Computed values

Calculations on BaAl2RuO6 [R32] with MACE-MPA-0 (machine-learned potential) yield a ΔEf of -2.1 eV/atom.